Calculated properties

| Compound | Symmetry | System | Method | Remark | Result |
|---|---|---|---|---|---|
| BeSiCSe | - | two-dimensional (2D) nanosheet, on the lattice of BeSiCTe | DFT (r2SCAN) | doubtful | EA 4.3 eV |
| NiCu₉ | P-6m2 | -1% uniaxial strain along [11-20] | DFT (PBEsol) | - | DOS within ~0.2 eV of E_F 0.402 states/eV per atom; maximum atom-resolved spin moment 0.048 μB; uniaxial stress σ (positive in tension) -2.339 GPa |
| SrNi2Ag3 | P6/mmm | -0.5% biaxial strain in the (0001) plane | DFT (PBEsol) | - | out-of-plane strain normal to (0001) 0.381 % |
| TaZrN | P4/nmm | - | DFT (PBE) | - | mean atomic volume 15 A^3/atom |